First-principles data

Within TPSSh, a neutral aluminum monovacancy (site 1 of 8) in Al8PAs5Sb2 (Cm) (supercell of 32 atoms) (remark: doubtful) is found to have a net spin moment of the cell of 0.999 μB.
The (110) surface of TiNb (P4/mmm) (12.1 Å film) was studied in r2SCAN, where its density of states within about 0.2 eV of the Fermi level equals 1.462 states/eV per atom.